Computed values

Task: estimate the r2SCAN meta-GGA result for Sn4S6SeTe in R3m.
Answer: mean electron effective mass 0.39 m_e

Task: estimate the r2SCAN meta-GGA result for Cd3 Se1 Te4 Zn2 in Cm.
Answer: mean electron effective mass 0.10 m_e